Calculated properties

crystal, space group, theory, DOS near EF (about ±0.2 eV) [states/eV per atom], ⟨vF⟩ [10⁵ m/s]
MoGe, Cmcm, AM05, 0.571, 3.529